Compound	System	Method	Remark	Result
Si(001) with an overlayer of SiO₂ (model 3)	O atom (bonded to 2 Si at 1.62 to 1.63 Å with an angle of 143°; 4.3 Å from the defect's centre; 0.6 Å into the amorphous SiO2 from the interface) at a Si vacancy with added 2 H (charge 0; 3.4 Å into the Si from the interface) in a stack	PBEsol ΔSCF on HSE06 geometries	atoms' shifts narrowly missed their lab check; one small model of the interface	O 1s chemical shift relative to the same atom in the absence of the defect -0.02 eV; initial-state term of ΔE_B(O 1s) relative to the same atom in the defect-free model 0.00 eV; O 1s chemical shift due to final-state effects, relative to the same atom in the defect-free system -0.02 eV
amorphous In-Ga-Zn oxide (In:Ga:Zn = 1:4:1)	O atom (neighbours Ga at 1.93 Å (which has 4 O), Ga at 1.94 Å (4 O), In at 2.33 Å (5 O), In at 2.41 Å (5 O); 2.8 Å from the defect) at an O vacancy (charge +2; the missing O was bonded to 3 Ga; nearest metals Ga at 1.7 Å, Ga at 2.3 Å, Ga at 2.3 Å, Ga at 3.4 Å and Ga at 3.6 Å)	HSE06 ΔSCF on r²SCAN geometries	not checked against measurements; a learned potential made the glass; without the cell's charged background, about 0.2 eV higher per unit of positive charge	O 1s core-level shift (CLS) from the mean O binding energy in the pristine film 0.72 eV
adsorbate-free β-Si₃N₄(0001)	O atom (bonded to C, and to Si of the surface; one of 2 alike) of intact adsorbed CO2, surface coverage 0.67 nm⁻²	r²SCAN ΔSCF on r²SCAN+rVV10 geometries	not checked against measurements; the surface is metastable, as it has a lower form	ΔBE(O 1s) vs. O bonded to C in CO₂(g) -2.41 eV; initial-state contribution to the O 1s core-level shift relative to O bonded to C in gas-phase CO₂ 0.27 eV; electronic relaxation part of the oxygen 1s XPS shift, referenced to O attached to C in CO₂ vapour -2.68 eV
amorphous oxide of In and Zn in the atomic ratio 1:3	O atom (neighbours Zn at 1.89 Å (which has 4 O), Zn at 1.94 Å (3 O), In at 2.08 Å (5 O); 2.73 Å from the defect) at an O vacancy with one H 3.0 Å away (charge -1; as H on metal; the missing O was bonded to 1 In and 3 Zn; the metals nearest to the vacant site are Zn at 1.4 Å, Zn at 1.5 Å, In at 2.1 Å, Zn at 2.5 Å and Zn at 3.2 Å)	LAK ΔSCF on r²SCAN geometries	not checked against measurements; a learned potential made the glass; it may ionize in a larger cell; metals trap two of the electrons, and in HSE06 such forms are almost never as stable as charge +1; without the cell's charged background, about 0.2 eV higher per unit of positive charge	O 1s core-level shift (CLS) from the mean O binding energy in the pristine film -0.86 eV
amorphous Al₂O₃/amorphous In₃GaZn₂O₈ heterostructure	O atom (bonded to 1 Zn at 1.98 Å and 3 In at 2.11 to 2.34 Å; 4.7 Å from the defect's centre; 2.4 Å into the amorphous In3GaZn2O8 from the interface) at an O vacancy (charge 0; 5.2 Å into the amorphous In3GaZn2O8 from the interface) in a stack	HSE06 ΔSCF	atoms' shifts narrowly missed their lab check; one small model of the interface	O 1s chemical shift relative to the same atom in the absence of the defect 0.39 eV
amorphous mixed oxide of indium, gallium and zinc in the atomic proportions 1:3:6	O atom (neighbours Ga at 1.86 Å (which has 5 O), Zn at 1.87 Å (4 O), Zn at 1.91 Å (4 O); 2.98 Å from the defect) at an O vacancy (charge +2; the missing O was bonded to 1 Ga and 3 Zn; nearest metals Zn at 1.7 Å, Ga at 2.3 Å, Ga at 2.6 Å, Zn at 2.8 Å and Zn at 2.8 Å)	HSE06 ΔSCF on r²SCAN geometries	not checked against measurements; a learned potential made the glass; includes a lasting rearrangement of the glass; without the cell's charged background, about 0.2 eV higher per unit of positive charge	O 1s core-level shift (CLS) from the mean O binding energy in the pristine film -0.46 eV
amorphous mixed oxide of indium, gallium and zinc in the atomic proportions 10:1:1	O atom (neighbours Ga at 1.98 Å (which has 4 O), In at 2.10 Å (5 O), Zn at 2.11 Å (4 O); 2.47 Å from the defect) at an O vacancy holding one H (charge +1; as H on metal; the missing O was bonded to 1 In, 1 Ga and 1 Zn; nearest metals Ga at 1.8 Å, Zn at 2.0 Å, In at 2.2 Å, In at 3.3 Å and In at 3.7 Å)	HSE06 ΔSCF on r²SCAN geometries	not checked against measurements; a learned potential made the glass; the structure isn't a minimum in HSE06; without the cell's charged background, about 0.2 eV higher per unit of positive charge	O 1s core-level shift (CLS) from the mean O binding energy in the pristine film -0.03 eV
amorphous In-Zn oxide (In:Zn = 1:5)	O atom (neighbours Zn at 1.96 Å (which has 5 O), Zn at 1.99 Å (4 O), Zn at 2.01 Å (4 O), In at 2.08 Å (4 O); 2.57 Å from the defect) at an O vacancy holding one H (charge -1; as H on metal; the missing O was bonded to 2 In and 1 Zn; nearest metals In at 1.7 Å, Zn at 1.8 Å, In at 2.6 Å, Zn at 2.8 Å and In at 3.0 Å)	r²SCAN ΔSCF	not checked against measurements; a learned potential made the glass; it may ionize in a larger cell; metals trap two of the electrons, and in HSE06 such forms are almost never as stable as charge +1; without the cell's charged background, about 0.2 eV higher per unit of positive charge	O 1s core-level shift (CLS) from the mean O binding energy in the pristine film -0.36 eV
amorphous In-Zn oxide (In:Zn = 1:1)	O atom (of a hydroxyl; neighbours Zn at 2.03 Å (which has 4 O), In at 2.22 Å (6 O), In at 2.41 Å (5 O); H at 0.980 Å; 0.98 Å from the defect) at interstitial H (charge +1; as a hydroxyl; nearest metals In at 2.4 Å, Zn at 2.4 Å, In at 2.7 Å, Zn at 2.7 Å and In at 2.7 Å)	r²SCAN ΔSCF	a learned potential made the glass; without the cell's charged background, about 0.2 eV higher per unit of positive charge	O 1s core-level shift (CLS) from the mean O binding energy in the pristine film 1.59 eV
amorphous HfO2 on amorphous Al2O3	O atom (bonded to 4 Al at 1.84 to 1.90 Å; 4.4 Å from the defect's centre; 3.5 Å into the amorphous Al2O3 from the interface) at an O vacancy (charge +2; 5.1 Å into the amorphous Al2O3 from the interface) in a stack	r²SCAN ΔSCF on HSE06 geometries	atoms' shifts narrowly missed their lab check; one small model of the interface; includes a wider rearrangement of the stack	O 1s chemical shift relative to the same atom in the absence of the defect 2.10 eV
amorphous In-Ga oxide (In:Ga = 1:2)	O atom (neighbours Ga at 1.80 Å (which has 4 O), Ga at 1.85 Å (4 O), In at 2.22 Å (6 O); 3.24 Å from the defect) at an O vacancy holding one H (charge +1; as H on metal; the missing O was bonded to 3 Ga; nearest metals Ga at 1.9 Å, Ga at 1.9 Å, Ga at 2.6 Å, In at 3.2 Å and Ga at 3.3 Å)	r²SCAN ΔSCF	not checked against measurements; a learned potential made the glass; without the cell's charged background, about 0.2 eV higher per unit of positive charge	O 1s core-level shift (CLS) from the mean O binding energy in the pristine film 0.34 eV
β-Ga₂O₃	Ag-on-Ga substitution, charge -2, on the Ga site with 6 O at 1.94 to 2.07 Å, atom: O with 2 Ga at 1.78 Å and 1 Ag at 2.21 Å, 2.2 Å from the defect	HSE06 ΔSCF on r²SCAN geometries	such values missed their lab check	O 1s core-level shift relative to the same site in the perfect crystal -1.64 eV; ΔE_B(O 1s) relative to the perfect-crystal O site average -1.51 eV
hydroxylated hexagonal La2O3(0001), with 10.0 OH per nm²	surface O atom (bonded to H and 2 La, and to Zr of the adsorbate; 0.2 Å above the adsorbate-free surface's top heavy atom) beside the adsorbed product of the step O-Zr(NEtMe)3* + H2O → O-Zr(NEtMe)2(OH)* + HNEtMe (earlier: Zr(NEtMe)4 binds at O-H and loses NEtMe as HNEtMe), coverage 0.83 per nm²	PBEsol ΔSCF on r²SCAN+rVV10 geometries	its lab check passed, but had no case like this; one of several forms of this termination; the surface is metastable, as it has a lower form; the substrate's O line converged slowly; the product may have lower forms; a little less sure, as it converged slowly	ΔBE(O 1s) vs. the substrate peak 2.57 eV
Si4O5N2 on Si(001)	O atom (bonded to 2 Si at 1.62 to 1.63 Å with an angle of 122°; 5.1 Å from the defect's centre; 4.5 Å into the amorphous Si4O5N2 from the other interface) at an O vacancy with added 2 F (charge 0; 1.5 Å into the amorphous Si4O5N2 from the interface) in a stack	PBEsol ΔSCF on HSE06 geometries	atoms' shifts narrowly missed their lab check; one small model of the interface	O 1s core-electron binding energy shift (ΔCEBE), zeroed at the interior average of the amorphous Si₄O₅N₂ film without the defect -0.26 eV; initial-state contribution to the O 1s core-level shift relative to the mean line position inside defect-free amorphous Si₄O₅N₂ -0.30 eV; O 1s binding energy shift arising from final-state effects, relative to the average line inside the amorphous Si₄O₅N₂ in the absence of the defect 0.04 eV
hydroxylated cubic bixbyite In₂O₃(111) (3.4 bridging OH/nm²)	O atom (in C2H6InO; bonded to C and In; accepting an H bond from O) of the adsorbed product of the step O-InMe2* + H2O2 → O-InMe(OMe)* + H2O (earlier: InMe3 binds at O-H and loses Me as CH4), surface coverage 0.56 nm⁻²	PBEsol ΔSCF on r²SCAN+rVV10 geometries	not checked against measurements; the product may have lower forms	O 1s BE shift (ref. O bound to H and O in H₂O₂ gas) -5.47 eV
SiO2 on 4H-SiC(1-100)	O atom (bonded to 1 C at 1.18 Å; bonded to the added C; 2.0 Å into the amorphous SiO2 from the interface) at interstitial C (charge -1; spin moment 1 μB; 1.1 Å into the amorphous SiO2 from the interface) in a stack	r²SCAN ΔSCF on HSE06 geometries	atoms' shifts narrowly missed their lab check; one small model of the interface; the mean of any spin-split line; includes a wider rearrangement of the stack; atoms move off their sites	O 1s chemical shift relative to the same atom in the absence of the defect -0.11 eV
(001)-oriented monoclinic HfO₂ on amorphous SiO₂	O atom (bonded to 2 Si at 1.62 to 1.66 Å with an angle of 118°; 5.2 Å from the defect's centre; 1.2 Å into the amorphous SiO2 from the interface) at an O vacancy (charge -1; spin moment 1 μB; 2.5 Å into the monoclinic HfO2 from the interface) in a stack	r²SCAN ΔSCF on HSE06 geometries	atoms' shifts narrowly missed their lab check; one small model of the interface; the mean of any spin-split line	O 1s chemical shift relative to the same atom in the absence of the defect -0.26 eV
HfO₂/SiO₂ on (001) Si₀.₇₅Ge₀.₂₅ coherently strained to silicon	O atom (bonded to 2 Si at 1.59 to 1.66 Å with an angle of 150°; 2.5 Å from the defect's centre; 1.0 Å into the amorphous SiO2 from the Si0.75Ge0.25/SiO2 interface at the channel's upper face) at an O vacancy with added F (charge -1; 0.6 Å into the amorphous SiO2 from the Si0.75Ge0.25/SiO2 interface at the channel's upper face) in a stack	r²SCAN ΔSCF on HSE06 geometries	atoms' shifts narrowly missed their lab check; one small model of the interface; the alloy is an ordered stand-in	O 1s XPS peak shift on the binding-energy scale, measured from the mean position inside the defect-free amorphous SiO₂ covering the top of the channel -0.99 eV
amorphous In-Ga-Zn oxide (In:Ga:Zn = 2:1:2)	O atom (of a hydroxyl; neighbours Ga at 1.82 Å (which has 4 O), Zn at 1.99 Å (4 O); H at 1.000 Å; 1.0 Å from the defect) at interstitial H (charge -1; as a hydroxyl; nearest metals Ga at 2.3 Å, Zn at 2.4 Å, In at 2.9 Å, Zn at 3.1 Å and In at 3.3 Å)	LAK ΔSCF on r²SCAN geometries	a learned potential made the glass; the structure isn't a minimum in HSE06; metals trap two of the electrons, and in HSE06 such forms are almost never as stable as charge +1; includes a lasting rearrangement of the glass; without the cell's charged background, about 0.2 eV higher per unit of positive charge	O 1s core-level shift (CLS) from the mean O binding energy in the pristine film 1.31 eV
amorphous In-Ga oxide (In:Ga = 2:1)	O atom (neighbours Ga at 1.88 Å (which has 5 O), In at 2.06 Å (5 O), In at 2.29 Å (6 O), In at 2.39 Å (6 O); 2.56 Å from the defect) at interstitial H (charge -1; as H on metal; nearest metals In at 1.7 Å, Ga at 2.6 Å, In at 2.8 Å, In at 3.0 Å and In at 3.4 Å)	LAK ΔSCF on r²SCAN geometries	not checked against measurements; a learned potential made the glass; usually not the lowest form at this charge; includes a lasting rearrangement of the glass; without the cell's charged background, about 0.2 eV higher per unit of positive charge	O 1s core-level shift (CLS) from the mean O binding energy in the pristine film -0.04 eV
bare, unpassivated (110) In₀.₅Ga₀.₅As	O atom (in O2; bonded to O, and to As of the surface) of reacted O3 (split into O2 (on As and Ga) and O (on As and Ga)), surface coverage 0.69 nm⁻²	PBEsol ΔSCF on r²SCAN+rVV10 geometries	not checked against measurements; the alloy is an ordered stand-in; other products may be lower; less sure, as electrons probably drifted into a level that the hole pulls down	BE(O 1s) − BE(O 1s, O bonded to O in O₃ gas) -5.19 eV
OH-terminated α-cristobalite SiO₂(101) bearing 4.9 single Si–OH groups per square nanometer	O atom (in F4HO2W; bonded to O and W) of the adsorbed product of the step O-WF5* + H2O2 → O-WF4(OOH)* + HF (earlier: WF6 binds at O-H and loses F as HF), surface coverage 0.61 nm⁻²	PBEsol ΔSCF on r²SCAN+rVV10 geometries	not checked against measurements; the product may have lower forms; less sure, as electrons probably drifted into a level that the hole pulls down	O 1s BE shift (ref. O bound to H and O in H₂O₂ gas) -1.45 eV
amorphous In-Ga-Zn oxide (In:Ga:Zn = 3:2:1)	O atom (neighbours Ga at 1.86 Å (which has 5 O), Ga at 1.90 Å (5 O), In at 2.27 Å (6 O)), defect-free, quenched sample 8	HSE06 ΔSCF on r²SCAN geometries	not checked against measurements; a learned potential made the glass	O 1s core-level shift (CLS) from the mean O binding energy in the pristine film -0.53 eV
cuprite Cu₂O	Cl-on-O substitution adjacent to the Cu vacancy, charge 0, atom: O with 3 Cu at 1.81 Å, 1.7 Å from the defect	PBEsol ΔSCF on r²SCAN geometries	such values missed their lab check	O 1s core-level shift (CLS) referenced to the ideal bulk crystal -1.29 eV